Simulation summary

compound, case, theory, Σq_Hirshfeld (atoms of reactant 1) [e]
reactant complex of the gas-phase reaction HfCpCl3 + B(OH)(OSiH3)2 → Hf(OB(OSiH3)2)Cl3 + CpH, singlet; second reactant: a molecular model of boron's hydroxyl; surface modeled: silica, ωB97X-D3(BJ), -0.09